formula  case  theory  remark  shortest Si–C bond length [angstrom]  maximum bond distance r_max(Si–C) [angstrom]  adsorbate–substrate bond distance d(Si–O) [angstrom]  height above the topmost non-hydrogen atom of the adsorbate-free surface [angstrom]
bare α-quartz SiO2(0001), closed by siloxane bridges  Si atom (in C3H9Si; bonded to 3 C, and to O of the surface) of the adsorbed product of the step SiMe3(NMe2) → SiMe3* + NMe2*, coverage 0.70 per nm²  r2SCAN+rVV10  the product may have lower forms  1.86  1.87  1.67  2.4